compound & space group & functional & remark & net magnetic moment μ [Bohr magnetons per atom] \\
\hline
Sc2MgMo3 & P63/mmc & GGA-PBE & - & 0.00 \\
RbLiZnS$_2$ & I$\bar{4}$m2 & HSEsol & - & 0.00 \\
Li$_4$CeTl$_3$ & Im$\bar{3}$m & GGA-PBE & - & 0.00 \\
NaVTeO$_6$ & Ima2 & r²SCAN & - & 0.00 \\
MnNi$_2$BeP & P4/nmm & r²SCAN+rVV10 & - & 0.00 \\
K$_2$TaWO$_6$ & I4/mmm & r²SCAN & - & 0.00 \\
IF & C2/c & r²SCAN & - & 0.00 \\
Sm$_2$RhZn & Fm$\bar{3}$m & GGA-PBE & 4f moments left out & 0.00 \\
FeRhIr & P4mm & r²SCAN & - & 0.00 \\
ThCCl & C2/m & r²SCAN+rVV10 & - & 0.00 \\
K$_2$CuF$_4$ & P2$_1$/c & r²SCAN+rVV10 & - & 0.14 \\
Li$_3$PtTl & R3m & GGA-PBEsol & - & 0.00 \\
CsRbAu$_2$ & I4$_1$/amd & GGA-PBE & - & 0.00 \\
Bi$_2$ThSe$_5$ & P$\bar{3}$m1 & r²SCAN+rVV10 & - & 0.00 \\
Li$_2$PdBr$_4$ & I4/m & r²SCAN & - & 0.00 \\
Bi$_3$O$_3$(OH)S & Cmc2$_1$ & r²SCAN+rVV10 & - & 0.00 \\
SrIr3B2 & P6/mmm & r²SCAN & - & 0.00 \\
TeClF$_5$ & P$\bar{1}$ & r²SCAN+D4 & - & 0.00 \\
Ni5BSe2 & I4/mcm & GGA-PBE & - & 0.00 \\
CrSeBr & P3m1 & GGA-PBE & - & 1.00 \\
KLiBe$_2$As$_2$ & P$\bar{3}$m1 & r²SCAN & - & 0.00 \\
Li$_3$CoO$_3$ & P1 & r²SCAN & - & 0.00 \\
Zn$_2$Be$_5$Se$_2$I$_{10}$ & P1 & r²SCAN & - & 0.00 \\
Li4ThGeN4 & P21/m & r²SCAN & - & 0.00 \\
MgNiGe & Imma & r²SCAN & - & 0.00 \\
DyTl & Pm-3m & r²SCAN & 4f moments left out & 0.00 \\
CaFe$_2$GeO$_6$ & C2 & r²SCAN+U & - & 0.00 \\
CrMnGaC & P63mc & r²SCAN & - & 0.00 \\
V2Ru4BeAs & P4/mmm & r²SCAN & - & 0.00 \\
Cd2CoWO6 & P21/c & r²SCAN+U & - & 0.00 \\
trirutile Li2CrF6 & P42/mnm & GGA-PBE & - & 0.22 \\
antifluorite Rb$_2$O & - & r²SCAN+rVV10 & - & 0.00 \\